HSE06 hybrid DFT run on trigonal Ta2Mo3C2N3 in P3m1, trigonal finished: average DOS within approximately ±0.2 eV of the Fermi level = 0.161 states/eV per atom
DFT-LDA run on Pb2GeSn in R-3m finished: average DOS within approximately ±0.2 eV of the Fermi level = 0.135 states/eV per atom, GH = 21.54 GPa, Young's modulus (Voigt–Reuss–Hill average) = 55.25 GPa, elastic modulus C11 = 74.18 GPa, elastic modulus C12 = 25.57 GPa, elastic modulus C13 = 26.13 GPa
HSE06 hybrid DFT run on tetragonal MoRh in P4/mmm, tetragonal finished: average DOS within approximately ±0.2 eV of the Fermi level = 0.395 states/eV per atom, avg. Fermi velocity vF = 9.134 10⁵ m/s
vdW-DF-cx run on hexagonal LaPdSi in P-6m2, hexagonal, +2.4% uniaxial strain along [1-100], other dimensions held (remark: doubtful: it relaxed to a cell whose proportions differ from the given one's by over 8%) finished: average DOS within approximately ±0.2 eV of the Fermi level = 0.710 states/eV per atom, avg. Fermi velocity vF = 3.746 10⁵ m/s, strain energy = 5.484 meV/atom, longitudinal stress in uniaxial tension (+) or compression (−) = 3.392 GPa
DFT (PBEsol) run on rhombohedral Si9C in R3m, rhombohedral finished: average DOS within approximately ±0.2 eV of the Fermi level = 0.079 states/eV per atom
TM run on hexagonal ZnCuP in P-62m, hexagonal finished: average DOS within approximately ±0.2 eV of the Fermi level = 0.287 states/eV per atom
DFT (PBEsol) run on trigonal RbMoSeO6 in P312, trigonal, on the lattice of RbMoTeO6 finished: average DOS within approximately ±0.2 eV of the Fermi level = 0.186 states/eV per atom
TM run on cubic In6Al2O in Fm-3m, cubic, on the lattice of Sc6Al2O (remark: doubtful) finished: average DOS within approximately ±0.2 eV of the Fermi level = 0.411 states/eV per atom
DFT-LDA run on hexagonal Hf3Co2In3 in P-62m, hexagonal finished: average DOS within approximately ±0.2 eV of the Fermi level = 0.513 states/eV per atom
DFT (PBEsol) run on tetragonal WAl in P4/mmm, tetragonal, on the lattice of TiAl finished: average DOS within approximately ±0.2 eV of the Fermi level = 0.801 states/eV per atom, avg. Fermi velocity vF = 5.765 10⁵ m/s
r2SCAN meta-GGA run on cubic CuGaSn in F-43m, cubic, on the lattice of NiGaSn finished: average DOS within approximately ±0.2 eV of the Fermi level = 0.294 states/eV per atom, avg. Fermi velocity vF = 11.83 10⁵ m/s
HSE06 hybrid DFT run on MgAl3 in Pm-3m finished: average DOS within approximately ±0.2 eV of the Fermi level = 0.276 states/eV per atom
SCAN run on cubic WRu3 in Pm-3m, cubic finished: average DOS within approximately ±0.2 eV of the Fermi level = 0.813 states/eV per atom, avg. Fermi velocity vF = 5.231 10⁵ m/s
BEEF-vdW run on orthorhombic Ta5Ru in Cmmm, orthorhombic finished: average DOS within approximately ±0.2 eV of the Fermi level = 0.840 states/eV per atom
r2SCAN+D3(BJ)-ATM run on rhombohedral Ca2MgGa3 in R-3m, rhombohedral finished: average DOS within approximately ±0.2 eV of the Fermi level = 0.421 states/eV per atom
rVV10 run on monoclinic HfSnSe4 in P2/m, monoclinic finished: average DOS within approximately ±0.2 eV of the Fermi level = 0.286 states/eV per atom
DFT (PBEsol) run on rhombohedral ordered Si2.5Ge1.5C in R3m, rhombohedral, at 2 GPa finished: average DOS within approximately ±0.2 eV of the Fermi level = 0.180 states/eV per atom
AM05 run on tetragonal Ni2HfGe2 in I4/mmm, tetragonal finished: average DOS within approximately ±0.2 eV of the Fermi level = 0.570 states/eV per atom
HSE06+D3(BJ) run on 1T-NbTe2, at 1 GPa finished: average DOS within approximately ±0.2 eV of the Fermi level = 0.484 states/eV per atom, avg. Fermi velocity vF = 5.994 10⁵ m/s
r2SCAN+rVV10 run on Fe3PbGe2 in P-6m2 finished: average DOS within approximately ±0.2 eV of the Fermi level = 0.450 states/eV per atom, spin polarization near the Fermi level = -4.04 %, maximum site-projected spin moment = 2.610 μB
r2SCAN+SOC run on orthorhombic WMoIrCo in Pmmm, orthorhombic, +2.4% biaxial strain in the (001) plane, other dimensions held finished: average DOS within approximately ±0.2 eV of the Fermi level = 0.535 states/eV per atom, avg. Fermi velocity vF = 5.760 10⁵ m/s, strain energy = 33.64 meV/atom, average in-plane stress (σxx + σyy)/2 (tensile > 0) = 15.35 GPa
r2SCAN meta-GGA run on Ti4PdAg3 in P4/mmm finished: average DOS within approximately ±0.2 eV of the Fermi level = 1.201 states/eV per atom
revTPSS run on rhombohedral Mg2Pt3Si in R-3m, rhombohedral finished: average DOS within approximately ±0.2 eV of the Fermi level = 0.254 states/eV per atom
r2SCAN meta-GGA run on hexagonal AlSb in P63/mmc, hexagonal (remark: doubtful) finished: average DOS within approximately ±0.2 eV of the Fermi level = 0.304 states/eV per atom